Q: What does GGA-PBEsol give for AlAs on In2PAs at +0.5% strain, cation first?
A: The magnitude of the lattice strain in the barrier layer is 5.95 %.

Q: What does GGA-PBEsol give for the GaInAsSb-on-Ge7Sn stack (Ge7Sn strain +1%, cation-first sequence)?
A: The magnitude of the lattice strain in the barrier layer is 4.16 %.

Q: What does GGA-PBEsol give for the AlInAs2-on-GaAs stack (GaAs strain −1%, cation-first sequence)?
A: The magnitude of the lattice strain in the barrier layer is 4.72 %.

Q: What does GGA-PBEsol give for the AlSb-on-Ga3InP2Sb2 stack (Ga3InP2Sb2 strain +0%, cation-first sequence)?
A: The magnitude of the lattice strain in the barrier layer is 4.50 %.

Q: What does GGA-PBEsol give for the GaInPAs-on-Ga3InAs4 stack (Ga3InAs4 strain +0.75%, cation-first sequence)?
A: The magnitude of the lattice strain in the barrier layer is 0.767 %.

Q: What does GGA-PBEsol give for InAs on AlInSb2 at −1% strain, cation first?
A: The magnitude of the lattice strain in the barrier layer is 3.09 %.

Q: What does GGA-PBEsol give for the GaIn3As4-on-In2PAs stack (In2PAs strain +0.5%, cation-first sequence)?
A: The magnitude of the lattice strain in the barrier layer is 0.538 %.

Q: What does GGA-PBEsol give for the silicon-on-GaAs stack (cation-first sequence, GaAs strain: −1%)?
A: The magnitude of the lattice strain in the barrier layer is 3.12 %.

Task: estimate the GGA-PBEsol result for cation-first Ga3InAs4 on +0.7% strained Ge.
Answer: magnitude of the lattice strain in the barrier layer 0.902 %

Q: What does GGA-PBEsol give for the In2PSb-on-InAs stack (InAs strain +0.1%, cation-first sequence)?
A: The magnitude of the lattice strain in the barrier layer is 1.70 %.

Task: estimate the GGA-PBEsol result for AlGa3Sb4 strained by +0.6% and capped with In4PAs3, anion layer first.
Answer: magnitude of the lattice strain in the barrier layer 2.08 %

Task: estimate the GGA-PBEsol result for the Al4AsSb3-on-GaIn3As4 stack (GaIn3As4 strain +0%, cation-first sequence).
Answer: magnitude of the lattice strain in the barrier layer 0.944 %

Task: estimate the GGA-PBEsol result for the AlSb-on-In2PAs stack (In2PAs strain +0.9%, cation-first sequence).
Answer: magnitude of the lattice strain in the barrier layer 1.98 %

Task: estimate the GGA-PBEsol result for the Al3GaAsSb3-on-In2PAs stack (In2PAs strain +0.9%, cation-first sequence).
Answer: magnitude of the lattice strain in the barrier layer 0.144 %

Q: What does GGA-PBEsol give for the InAs-on-Ga2AsSb stack (Ga2AsSb strain +0.5%, cation-first sequence)?
A: The magnitude of the lattice strain in the barrier layer is 2.82 %.

Q: What does GGA-PBEsol give for the InP-on-InAs stack (InAs strain −2%, cation-first sequence)?
A: The magnitude of the lattice strain in the barrier layer is 1.48 %.